DFT results

Calculations on BiSb₃SeTe₅ [Cm, no. 8] with rVV10 yield an arithmetic mean of the Voigt and Reuss shear moduli of 19.90 GPa, an aggregate Young's modulus Y (VRH) of 50.02 GPa, a max. Γ phonon freq. (computed cell) of 156.7 cm⁻¹, an E_mix (ref. Sb₄SeTe₅ and Bi₄SeTe₅, both C2/m) of 2.932 meV atom⁻¹ and a polycrystalline Poisson's ratio ν (Hill average) of 0.257.

Calculations on Zr3Au6Fe2Co [C2/m] with PET-OMat-S (machine-learned potential) yield a volume per atom of 16.8 Å³ per atom.

Experiment gives unstrained Sr(Al0.5Nb0.5)O3 (alloy, cubic) a static permittivity of 17.3. Calculations on strontium aluminum niobate [I4/m, no. 87] (under uniaxial strain of +1.2% in the [110] direction) with PBEsol yield an εs of 28.7.

Calculations on RuCo₂NiSi₈ [P4/mmm, no. 123] (under biaxial strain of +1% in the (001) plane) with PBEsol yield a volume per atom of 13.2 Å³ per atom.

With EAM (force field), we obtain for TiCuAl2 [P4/mmm] (remark: doubtful: it relaxed to a cell whose proportions differ from the given one's by over 8%; without LO-TO splitting) a highest optical phonon frequency at Γ of 301 cm⁻¹.

With r2SCAN+D4, we obtain for CaHOF [R3m, no. 160] (under biaxial strain of +0.8% in the (0001) plane) a lowest zone-centre optic mode frequency (negative when imaginary) of 241.6 cm⁻¹, a mean electronic dielectric constant ε∞ of 2.176, a long-wavelength index of refraction (isotropic average) of 1.475 and a birefringence (ne − no) of -0.056.

With HSE06, we obtain for Mg₂YPd₂ [I4/mmm, no. 139] (at the lattice parameters of Mg₂YNi₂) (remark: without LO-TO splitting) a highest optical phonon frequency at Γ of 371 cm⁻¹.

With LDA (VWN), we obtain for Sc₂BiS [C2/m, no. 12] a N(E) within ~0.4 eV of EF of 0.550 states/eV per atom.

With HSE06, we obtain for RhNi3Zn4 [P4/mmm] a K0 of 161 GPa.

Calculations on Ba₂PtAgN [P4/mmm, no. 123] with HSE06 yield a K0 of 58 GPa.

With r2SCAN+SOC, we obtain for CuAlSeTe [Cc, no. 9] a hole effective mass (harmonic mean over directions) of 0.322 m0.

Calculations on Sr₂CuAg₃Te₄ [C222, no. 21] with HSE06 yield a ΔEf of -0.81 eV atom⁻¹.